Simulation summary

Compound  Space group  Theory  Remark  Lowest optical phonon at the zone centre (negative if imaginary) [cm⁻¹]
AgHgNi2Sc4  No. 166  GGA-PBEsol  -  45.23
ordered Hf2Fe2AuRhAl0.5In1.5  No. 42  PET-OMat-S (machine-learned potential)  -  65.64
GaMgTiZn  No. 47  PET-OMat-S (machine-learned potential)  -  127.7
F6HfTa  No. 225  GGA-PBEsol  doubtful: a missing or small moment may come from starting with too little spin, or none  87.76
InSbSe2  No. 166  PET-OMat-S (machine-learned potential)  -  37.65
BiSbTi2Zr2  No. 107  GGA-PBEsol  -  74.38
BCOs2  No. 187  SevenNet-l3i5 (machine-learned potential)  -  34.48
C3H20Cl2N2O5Pt  No. 2  rVV10  -  -145.2
AlGaMn2N  No. 123  MACE-MPA-0 (machine-learned potential)  -  131.9
CuP2U  No. 129  SevenNet-0 (machine-learned potential)  -  49.98
ordered Pb2MgSe2.5Te0.5  No. 164  GGA-PBEsol  -  30.98
tin(IV) fluoride (SnF4)  No. 15  PET-OMat-S+D3(BJ) (machine-learned potential)  -  114.0